First-principles data

DD-PBE0 on HSE06 geometries run on zinc-blende GaP [F-43m], N on P's site next to interstitial H, charge 0, spin 1/2, about C3v symmetry, nucleus: P with 4 Ga at 2.33 to 2.36 Å, 2.33 Å from the atom with the most spin, mean of 3 alike (remark: the isotropic part lacks core polarization) finished: A_iso(³¹P) = 52.4 MHz, ³¹P anisotropic hyperfine coupling constant b (A∥ = a + 2b) = 12.7 MHz